anatase titanium(IV) oxide (I41/amd), vanadium incorporated on the titanium sublattice, charge 0, spin 1/2, about Cs symmetry, nucleus: Ti with 6 O at 1.90 to 1.99 Å, 3.01 Å from the atom with the most spin, mean of 2 alike
functional: DFT-HSE06
remark: not checked against measurements
⁴⁷Ti QCC: 4.08 MHz
η: 0.21